## LaPt6Ga4 intermetallic (#187)
DFT (r2SCAN) results
states at Fermi level with spin-orbit coupling: 0.44 per eV per atom

## Ti6WIr5 intermetallic (#65)
DFT (r2SCAN) results
states at Fermi level with spin-orbit coupling: 0.64 per eV per atom
cohesive energy with spin-orbit coupling: 6.44 eV/atom